hexagonal magnesium imide (P6/m, #175), C_N defect, Wyck. 6k, x/a = 0.08, y/b = 0.35, z/c = 0.5 by r2SCAN with HSE06 band edges -> full width at half maximum of the emission band at room temperature for hole capture at charge -1 0.61 eV
ZnFeF4 (Cmmm), (010) surface, ending in F over ZnFeF2, from the bulk band edges by r2SCAN+U -> ionisation energy 5.7 eV
Ga0.875Fe0.125As (F-43m, #216), disordered solid solution by DFT-r2SCAN (remark: HSE06's gap comes out narrower than the semilocal one, so one of them is wrong) -> energy of mixing 14.3 meV per atom, interaction parameter Ω 0.262 eV per shared site, net spin magnetization 0.00 Bohr magnetons per atom, density ρ 5.23 g/cm³, departure of the cell volume from Vegard's law (positive if larger) 0.6 %
orthorhombic Cu2CdSiSe4 (Pmn21, #31), H_i defect, under the most favorable growth conditions for the defect by r2SCAN with HSE06 band edges -> energy of formation for net charge +1 with the electron chemical potential at the VBM 1.06 eV, energy of formation for net charge -1 with the electron chemical potential at the VBM 2.62 eV
NaAlSiO4 (Pca21) by r2SCAN with HSE06 band edges (remark: only lower bounds) -> n-type doping limit below the CBM 0.40 eV
wurtzite-stannite Cu2MnSiSe4(0 1 0) surface, terminated by 2 Se, with 2 Cu beneath by DFT-r2SCAN -> on-site magnetic moment μ of the outermost Mn atoms 4.27 μ_B
SrIr2As2 (I4/mmm), (103) surface, ending in Ir over As by DFT-r2SCAN -> work function 3.9 eV
orthorhombic Cu2CdGeTe2Se2 (Fmm2, #42), N_Se defect, under the most favorable growth conditions for the defect by r2SCAN+rVV10 with HSE06 band edges -> energy of formation for net charge 0 with the electron chemical potential at the VBM 2.90 eV, energy of formation for net charge -1 with the electron chemical potential at the VBM 2.93 eV
orthorhombic niobium oxyphosphate (Pna21, #33), neutral Vac_P defect, P-rich conditions by DFT-r2SCAN -> formation enthalpy 11.9 eV
hexagonal FGT (P63/mmc, #194) by r2SCAN+rVV10 -> Fe–Ge nearest-neighbor distance 2.33 Å, d_NN(Fe–Fe) 2.42 Å, Fe–Te nearest-neighbor distance 2.61 Å
Sr2CoScAsO3 (P4/nmm) by DFT-r2SCAN -> computed band gap 0.0 eV
zincblende gallium antimonide (F-43m, #216), Vac_Sb-Ga_Sb pair by DFT-HSE06 (remark: Ga_Sb–v_Sb(0) may not be converged; Ga_Sb–v_Sb can rearrange into a lower defect) -> μ_spin(q = 0) 1 μ_B
SbPS4 (P-1), Al on Sb's site, site 2i at 0.41 0.48 0.84, in the growth that favours it most by r2SCAN+rVV10 with HSE06 band edges (remark: further charges may be stable) -> energy of formation for net charge 0 with the electron chemical potential at the VBM 0.41 eV
orthorhombic ordered Hf0.5Zr0.5O2 (Cmmm, #65), Vac_Zr defect by r2SCAN with HSE06 band edges -> unpaired electron count at charge +1 1, unpaired electron count at charge 0 2, unpaired electron count at charge -1 1, unpaired electron count at charge -2 0.00, unpaired electron count at charge -4 0.00
garnet-type Ca3Zn3Te2O12, Zn_Te defect by r2SCAN with HSE06 band edges -> unpaired electron count at charge 0 2, unpaired electron count at charge -2 2, unpaired electron count at charge -3 1, unpaired electron count at charge -4 0.00
Mg2HgCdS4 (I-42m), (110) surface, ending in Mg2S2 over HgCdS2, from the bulk band edges by DFT-HSE06 -> ionisation energy 6.6 eV
monoclinic hafnium oxide, Li_i-Si_Hf pair by PBE0 -> charge-state transition level (-/+) referenced to the VBM 4.95 eV
infinite-layer CaCuO2, Ca vacancy diffusion, ion charge: 2, path: the easiest by HSE06 on a learned potential's paths -> E_mig 1.42 eV
triclinic Lu4Hf3O12 (P-1, #2), Zr_Lu defect, 2i site, fractional coordinates 0.39, 0.7, 0.87, growth regime where this defect forms most readily by r2SCAN with HSE06 band edges (remark: further charges may be stable) -> energy of formation for net charge +1 with the electron chemical potential at the VBM -4.39 eV, energy of formation for net charge 0 with the electron chemical potential at the VBM 0.90 eV, energy of formation for net charge -1 with the electron chemical potential at the VBM 6.09 eV, energy of formation for net charge -2 with the electron chemical potential at the VBM 11.64 eV, energy of formation for net charge -3 with the electron chemical potential at the VBM 17.18 eV
hexagonal YZnAl(10-10) surface (P63/mmc, #194), ZnAl-terminated, with 2 Y beneath by DFT-r2SCAN -> γ_surf 1.7 J/m2
orthorhombic CuAlSeS (I212121, #24), H_i defect by r2SCAN with HSE06 band edges -> charge-state transition level (0/+) referenced to the VBM 1.07 eV, charge-state transition level (0/+) under the CBM 1.56 eV, charge-state transition level (-/0) referenced to the VBM 1.13 eV, charge-state transition level (-/0) under the CBM 1.50 eV
monoclinic ZrO2 (P21/c), C on O's site next to Mg on Zr's site by DFT-HSE06 -> binding energy ((C_O-Mg_Zr)^{0} from C_O^{2+} + Mg_Zr^{2-}, > 0 is attractive) 1.76 eV, binding energy ((C_O-Mg_Zr)^{2-} from C_O^{0} + Mg_Zr^{2-}, > 0 is attractive) 0.38 eV, binding energy ((C_O-Mg_Zr)^{4-} from C_O^{2-} + Mg_Zr^{2-}, > 0 is attractive) -1.26 eV
Mg3Nb2O8 (Cmce), O vacancy, site 8f at 0 0.24 0.23 by r2SCAN with HSE06 band edges (remark: further charges may be stable) -> zero-phonon transition energy for hole capture by the q = +1 defect 4.22 eV, E_rel (h⁺ capture at q = +1) 0.94 eV, average phonon energy for hole capture in charge state +1 76 meV, lower-bound estimate of the Huang–Rhys parameter S for hole trapping in charge state +1 12.3, ΔE_b (classical, nonradiative hole capture, q = +1) 2.85 eV, E_em (radiative h⁺ capture, initial charge +1) 3.28 eV
tetragonal Ag2Cu2O3 (I41/amd, #141), one silver and one copper atom with their lattice sites swapped, charge: 0 by DFT-r2SCAN -> E_f (close antisite pair) 0.86 eV